We ran r²SCAN ΔSCF on r²SCAN+rVV10 geometries on an O atom (in C6MoO6; bonded to C, and to 3 Ta of the surface; one of 2 alike) of reacted Mo(CO)6 (split into C5MoO5 (on Ta) and CO (on Ta)) on bare θ-TaN(0001), ending in Ta (θ = 1.12 nm⁻²) (remark: not checked against measurements; the surface is metastable, as it has a lower form; other products may be lower) and found that its O 1s XPS chemical shift (work function of the adsorbate-free surface added) from O bound to C in gas-phase molybdenum hexacarbonyl is -2.11 eV, its initial-state part of the O 1s shift (relative to O bonded to C in gaseous hexacarbonylmolybdenum, after adding the adsorbate-free surface's work function) is 0.81 eV and its final-state (screening) part of the O 1s shift (relative to O bonded to C in gaseous hexacarbonylmolybdenum, after adding the adsorbate-free surface's work function) is -2.92 eV.
When the reaction Mo(CH3NCH2)(N(CH3)2)* → Mo(N(CH3)2)* + CH3NCH2* on Si-terminated Mo5Si3(110) is calculated with rev-vdW-DF2 (remark: this method missed its lab check), the forward activation barrier from the adsorbed reactant is 1.02 eV.
When an O atom (bonded to 1 In and 2 Ga; 3.46 Å from the defect) at an O vacancy holding one H (charge -1; as H on metal; the missing O was bonded to 3 Ga; nearest metals Ga at 1.9 Å, Ga at 2.1 Å, Ga at 2.4 Å, Ga at 2.7 Å and Ga at 3.4 Å) in a-InGaO (In:Ga = 1:2) is calculated with LAK on r²SCAN geometries (remark: such values missed their lab check; a learned potential made the glass; it may ionize in a larger cell; metals trap two of the electrons, and in HSE06 such forms are almost never as stable as charge +1; the sign means little, as η is near 1), the C_Q (e²qQ/h) of ¹⁷O is -4.76 MHz.
When a surface Cu atom (bonded to 9 Cu, and to 2 C of the adsorbate; 0.2 Å above the adsorbate-free surface's top heavy atom) beside intact adsorbed tricarbonyl(1,3-cyclohexadiene)ruthenium on pristine Cu(111) (θ = 1.14 nm⁻²) is calculated with RPBE ΔSCF on r²SCAN+rVV10 geometries (remark: its lab check passed, but had no case like this; partly dissociated, with a bond stretched by over 18%; at best metastable, as a reacted form is lower), the Cu 2p3/2 core-level binding energy relative to E<sub>F</sub> (calibrated against one experimental peak) is 932.64 eV and the ΔE<sub>B</sub>(Cu 2p3/2) relative to the substrate line is -0.17 eV.
When an O atom (neighbours In at 2.08 Å (which has 5 O), In at 2.12 Å (5 O), In at 2.15 Å (6 O); 3.88 Å from the defect) at an O vacancy (charge 0; the missing O was bonded to 3 In; nearest metals In at 1.6 Å, In at 1.7 Å, In at 2.0 Å and In at 3.8 Å) in a-InZnO (In:Zn = 5:1) is calculated with DFT (r2SCAN) (remark: not checked against measurements; a learned potential made the glass; with the core hole its sign may differ), the initial-state contribution to the O 1s binding energy shift from the average over O atoms in the defect-free film is -0.71 eV and the initial-state O 1s core-level binding energy shift relative to the same atom in the defect-free structure is -0.73 eV.
When the Ru(0001)/w-AlN(0001)/Ru(0001) junction in short circuit (8 cation planes thick, hcp Ru strained to fit the film, abrupt single-domain model, with 2/3 N added for each outermost cation at its top interface, polarized away from the top interface) is calculated with PBEsol with a finer k-mesh on r²SCAN+rVV10 geometries (remark: the same calculation in HSE06 missed its lab check), the electron barrier Φ<sub>e</sub> at the interface with negative bound polarization charge is 1.38 eV, the electron SBH at the interface on the head side of the polarization vector is 2.63 eV, the hole injection barrier at the electrode from which the polarization points away is 2.87 eV and the Φ<sub>p</sub> (P pointing toward the interface) is 1.61 eV.
We ran RPBE ΔSCF on r²SCAN+rVV10 geometries on a Si atom (bonded to 2 C and 2 Cl) of intact adsorbed SiMe2Cl2 on bare Ru(0001) (coverage 0.99 per nm²) (remark: its lab check passed, but had no case like this; at best metastable, as a reacted form is lower) and found that its Si 2p3/2 core-level binding energy relative to E<sub>F</sub> (calibrated against one experimental peak) is 102.13 eV.
We ran rev-vdW-DF2 on the reaction Ir(cod)(Cp)* + O* → Ir(Cp)* + cyclo[CH(O)CH2CH2CHCHCH2CH2CH]* on Ir(100) (cod: 1,5-cyclooctadiene) (remark: this method missed its lab check; the path may rise further; only an estimate, as no saddle converged) and found that its E<sub>a</sub> relative to separately adsorbed reactants is 2.05 eV.
We ran DFT (r2SCAN) on the C<sub>N</sub>-N<sub>O</sub> associate in sinoite (Si<sub>2</sub>N<sub>2</sub>O) (charge state +2) (remark: such values missed their lab check) and found that its nitrogen 1s initial-state core-level shift (CLS) in binding energy with respect to the pristine crystal, for the one atom with the lower value among 2 inequivalent types 3.4 Å from the center of the defect is 1.43 eV, its N 1s BE shift vs. defect-free bulk in the initial-state approximation (single atom 3.4 Å from the defect centre, higher-valued of 2 environments at this distance) is 2.23 eV, its N 1s initial-state CLS (binding-energy scale, perfect-crystal reference) of one atom at a distance of 3.6 Å from the defect centre is 1.44 eV, its N 1s initial-state CLS (binding-energy scale, perfect-crystal reference) of one atom at a distance of 3.7 Å from the defect centre is 1.33 eV, its N 1s initial-state CLS (binding-energy scale, perfect-crystal reference) of one atom at a distance of 3.9 Å from the defect centre is 1.90 eV and its O 1s initial-state CLS (binding-energy scale, perfect-crystal reference) of one atom at a distance of 4.1 Å from the defect centre is 2.24 eV.
When *AlH<sub>2</sub>(CH<sub>3</sub>) → *AlH(CH<sub>3</sub>) + *H on NiAl(100) (Al-terminated) is calculated with harmonic transition-state theory on RPBE//rev-vdW-DF2, the log10(k<sub>1</sub>/s⁻¹), forward step, T = 200 °C is 9.7, the log10(k<sub>1</sub>/s⁻¹), forward step, T = 300 °C is 10.3, the log10(k<sub>1</sub>/s⁻¹), forward step, T = 400 °C is 10.8, the log10 of the reverse reaction rate per site in s⁻¹ at unit coverages and 300 °C is 8.2 and the log10 of the reactive uptake coefficient per gas-surface collision at T = 300 °C is 0.0.
When Ti<sub>Ge</sub> in quartz-type GeO<sub>2</sub> (charge +1, spin 1/2, about C1 symmetry, nucleus: Ti with 4 O at 1.76 to 1.99 Å, part of the defect, 1.99 Å from the atom with the most spin) is calculated with PBEsol on HSE06 geometries (remark: a lower, rearranged state exists), the spin density integrated over the atom's Voronoi cell is -0.032 electrons.
When 6-atom Zn cluster on α-cristobalite SiO<sub>2</sub>(101) with 4.9 F per 100 Å² (most stable cluster geometry obtained, surface reaction not included) is calculated with r²SCAN+rVV10 (remark: this method missed its lab check; a larger cell may hold a lower, longer shape), the cluster binding energy per atom vs. separated adatoms on the surface (positive = bound) is 0.31 eV, the reaction energy for cluster(N) → cluster(N−1) + isolated adatom, all adsorbed is 0.32 eV, the E<sub>f</sub>/atom, referenced to the bulk metal is 1.24 eV, the binding energy per atom relative to free atoms (positive = bound) is 0.44 eV, the binding energy relative to separate adsorbed clusters of 4 and 2 atoms (positive if bound) is 0.58 eV and the binding energy relative to separate adsorbed clusters of 3 and 3 atoms (positive if bound) is 1.07 eV.
We ran r²SCAN with a full core hole on an O atom (neighbours In at 2.15 Å (which has 5 O), In at 2.16 Å (6 O), In at 2.18 Å (6 O), In at 2.42 Å (5 O); 2.75 Å from the defect) at an O vacancy (charge 0; the missing O was bonded to 4 In; nearest metals In at 1.8 Å, In at 1.9 Å, In at 2.2 Å, In at 2.9 Å and In at 3.5 Å) in In<sub>2</sub>O<sub>3</sub> (amorphous) (spectral broadening 1 eV, measured ZnO peak used as the energy calibration standard) (remark: such values missed their lab check; a learned potential made the glass; it may ionize in a larger cell) and found that its oxygen K-edge photoabsorption onset (defined by σ reaching 0.25 Mb) is 531.34 eV, its centroid energy of the O K-edge absorption spectrum between 528 and 548 eV is 538.16 eV, its 1st peak energy in O K-XANES (of 3 peaks) is 533.1 eV, its energy of the 2nd of 3 maxima in the oxygen K-edge X-ray absorption spectrum is 538.7 eV and its E<sub>peak</sub> (O K-edge absorption, peak 3 of 3) is 543.7 eV.
When an O atom (bonded to 1 In, 1 Ga and 1 Zn; to 1 In, 2 Ga and 1 Zn without the defect; 2.73 Å from the defect) at an O vacancy with one H 2.6 Å away (charge -1; as H on metal; the missing O was bonded to 1 Ga and 3 Zn; the metals nearest to the vacant site are Ga at 1.5 Å, Zn at 1.7 Å, Zn at 1.8 Å, Zn at 3.0 Å and Ga at 3.3 Å) in amorphous InGaZnO_x (In/Ga/Zn molar ratio 1/3/2) is calculated with LAK on r²SCAN geometries (remark: such values missed their lab check; a learned potential made the glass; metals trap two of the electrons, and in HSE06 such forms are almost never as stable as charge +1; the sign means little, as η is near 1), the C_Q (e²qQ/h) of ¹⁷O is 1.31 MHz.
When a freestanding 2.84-nm-thick (10-10)-oriented thin film of Ni<sub>2</sub>Al<sub>3</sub> in P-3m1, trigonal (25 atomic planes, top and bottom surfaces terminated by aluminum) is calculated with DFT (r2SCAN), the DOS at E<sub>F</sub> is 0.251 states/(eV atom).
We ran HSE06 (partly with r²SCAN force constants) + T-matrix on nitrogen vacancies in wurtzite GaN (charge state +1) (remark: not checked against measurements; the defect's scattering is probably a little low; a charged defect's resonance can depend on the cell's size; a lower structure may have been missed; this charge state may not be the stable one) and found that its ν<sub>res</sub>, lowest resonant scattering frequency of phonons, sharp or broad, from phase shifts is 2.5 THz.
When the band of the rock of CH2 bonded to two C (the higher in wavenumber of 2 such; one mode per cell) at the reacting site after the step Ru(chd)(CO)3 → Ru(chd)(CO)2* + CO (chd = 1,3-cyclohexadiene) on hydroxylated α-Al2O3(0001), with 15.3 bridging OH per nm² (1.4 nm² cell) is calculated with r²SCAN+rVV10 (remark: the product may have lower forms), the contrib. of named motion to band is 59 %.
When the intermediate in the aqueous cleavage of the Si-O bond of Si(OH)-O at a corner of the cage Si4O6, whose other corners bear H (a cluster model of SiO2) by water (helped by H3PO4) (3 further explicit waters, etchant at 1 mol/L, associative path; at this point: adduct) is calculated with ωB97M-V/SMD//B3LYP-D4, the Wiberg bond order (WBO) of the silicon–oxygen bond to the leaving group is 0.61, the q<sub>IAO</sub>(central Si) is 1.87 e and the IAO charge on the leaving O is -1.00 e.
When an O atom (neighbours Zn at 1.86 Å (which has 3 O), Ga at 1.87 Å (4 O), Ga at 1.97 Å (4 O); 2.21 Å from the defect) at an O vacancy (charge +2; the missing O was bonded to 1 Ga and 3 Zn; nearest metals Ga at 2.1 Å, Zn at 2.2 Å, Zn at 2.4 Å, Zn at 3.1 Å and Zn at 3.1 Å) in amorphous Ga-Zn oxide (Ga:Zn = 1:2) is calculated with r²SCAN with half a core hole (remark: such values missed their lab check; a learned potential made the glass), the O K-edge absorption onset shift relative to the same atom without the defect is -0.32 eV and the defect-induced shift of the same atom's O K-edge absorption centroid is -0.26 eV.
We ran rev-vdW-DF2//r²SCAN+rVV10 on Mo(CO)₆ adsorbed on aminated monoclinic HfO₂(001), with 3.8 bridging NH₂ and 3.8 bridging OH per nm² (adsorbed as the whole molecule, 0.95 per square nanometre) (remark: not checked against measurements; the surface is metastable, as it has a lower form) and found that its adsorbate binding energy E<sub>b</sub> (more negative = stronger binding) is -0.43 eV.
When the Al<sub>Si</sub>-Vac<sub>O</sub> associate in HfSiO<sub>4</sub> in I4<sub>1</sub>/amd, tetragonal (charge 0, spin 1/2, about Cs symmetry, nucleus: Hf with 8 O at 2.11 to 2.28 Å, 3.63 Å from the atom with the most spin) is calculated with r²SCAN on HSE06 geometries (remark: the isotropic part lacks core polarization), the isotropic hyperfine coupling constant of ¹⁷⁷Hf is 23.7 MHz and the ¹⁷⁷Hf anisotropic hyperfine parameter b (A∥ = a + 2b) is 1.39 MHz.
When the SiCl<sub>4</sub>* → SiCl<sub>3</sub>* + Cl* step on Ni/Si-terminated NiSi(111) carrying 1.9 preadsorbed N,N'-dimethylacetamidinate (Me-amd) ligands per nm² (1.54 nm² cell, Me-amd: N,N'-dimethylacetamidinate) is calculated with r²SCAN+rVV10//rev-vdW-DF2 (remark: the same calculation in rev-vdW-DF2 missed its lab check on clean surfaces' barriers; the search may have missed a lower arrangement of the layer; the saddle is mainly another motion than the bond's breaking; the clean surface's cell may differ in width), the change in transition-state energy from the clean surface, with both energies relative to the gas is 0.04 eV.
We ran r²SCAN with a full core hole on an O atom (neighbours Ga at 1.83 Å (which has 4 O), Zn at 1.90 Å (4 O), In at 2.13 Å (5 O)) in amorphous InGaZnO_x (In/Ga/Zn molar ratio 1/2/1) (quenched sample no. 6, free of defects, convolved with a 1 eV broadening function, energies calibrated on the observed peak of ZnO) (remark: such values missed their lab check; a learned potential made the glass) and found that its oxygen K-edge photoabsorption onset (defined by σ reaching 0.25 Mb) is 531.95 eV, its centroid energy of the O K-edge absorption spectrum between 528 and 548 eV is 538.66 eV and its energy of the absorption maximum in the single-peaked O K-edge spectrum is 537.3 eV.
When Co migration by the vacancy mechanism in IrSi in Pnma (on Si's site, paired with a vacancy of Si, axes b < a < c) is calculated with DFT (r2SCAN) (remark: not checked against measurements; an upper bound; activation energies built on it missed their lab check), the energy barrier for migration parallel to [010] is 0.82 eV, the E<sub>m</sub> (3D), upper bound is 1.68 eV and the highest transition-state energy among the impurity hops, referenced to the ground-state impurity–vacancy complex is 0.38 eV.
When a Si dangling bond (backed by three Si) near the interface of HfO2 on Si(001) (0.6 Å into the Si from interface 1, the upper (001) face of Si against HfO2, total charge 0, reaction: Si• + HCl → Si-Cl + H) is calculated with RPBE (remark: one path at one site in one model; the bonds that change differ from those named; the released atom ends up bonded, not free; more than one step, with one saddle converged; no saddle lies above both ends; not checked against measurements), the activation energy of the forward reaction is 0.00 eV and the reverse barrier is 1.21 eV.
When gaseous MoCl(NCMe) (name: (acetonitrile)chloromolybdenum) is calculated with PBE0-D3(BJ)//ωB97X-D3(BJ) (remark: not checked against measurements), the anion vertical detachment energy (after anion rearrangement) is 1.95 eV.
When aqueous-phase [Ba(HO<sub>2</sub>)(H<sub>2</sub>O)<sub>8</sub>]+ (capped square antiprismatic, singlet, ligand bound by 1 OH, protonated at coordinated O; ligand, in any protonation state: peroxide) is calculated with ωB97M-V/SMD//B3LYP-D4 with no outer waters, the Wiberg bond order from Ba to the ligand's OH is 0.04, the smallest WBI between Ba and a coordinated water molecule is 0.03 and the largest Ba–O(water) Wiberg bond index is 0.04.
We ran hybrid DFT (HSE06) on Ir on Cd's site in zinc-blende CdS in F-43m and found that its lowest stable defect charge state is 0.00 e.
We ran HSE06 on r²SCAN+rVV10 geometries on monoclinic (P21/c) ZrO2 with Pr on 12.5% of the cation sites and compensating vacancies on 3.12% of the O sites (stress-free, one quasi-random Zr28Pr4O62 cell) (remark: not checked against measurements; the polar phase is strongly distorted; 4f levels left out) and found that its offset of the highest occupied level from that of the polar Pca2_1 phase, aligned at the anions is -0.11 eV and its conduction band minimum relative to that of the polar Pca21 phase (aligned at the anions) is -0.20 eV.
When a surface Mo atom (bonded to 10 Mo, and to 2 C and Co of the adsorbate; 0.2 Å above the adsorbate-free surface's top heavy atom; one of 3 alike) beside intact adsorbed CoCp2 on pristine Mo(110) (θ = 0.89 nm⁻²) is calculated with r²SCAN+rVV10 (remark: partly dissociated, with a bond stretched by over 18%), the Mo-Mo bond length (min) is 2.68 angstrom, the largest bond length d(Mo–Mo) is 3.23 angstrom, the shortest Mo–C_ads bond distance is 2.26 angstrom, the max. Mo-C bond length (substrate-adsorbate) is 2.40 angstrom and the substrate–adsorbate bond distance d(Mo–Co) is 2.88 angstrom.
When SiHCl3 adsorbed on Si-terminated tetragonal MoSi2(112) precovered with 3.6 (Cp) per nm² (slab cell with a surface area of 1.65 nm²) is calculated with optB88-vdW//rev-vdW-DF2 (remark: the same calculation in rev-vdW-DF2 missed its lab check on clean surfaces; the search may have missed a lower arrangement of the layer), the adsorption energy ΔE<sub>ads</sub> (exothermic negative) is -0.49 eV.
We ran DFT (r2SCAN) on Pt at an Ni site in a-Ni<sub>50</sub>Zr<sub>50</sub> (average over sites) (remark: not checked against measurements; a learned potential made the glass; only 2 sites gave a value; sites were chosen for an easy hop of the host's atom) and found that its defect-pair binding energy with a neighbouring V_Ni (positive: attractive, negative: repulsive) is 0.11 eV and its vacancy exchange barrier with a neighboring Ni vacancy is 0.32 eV.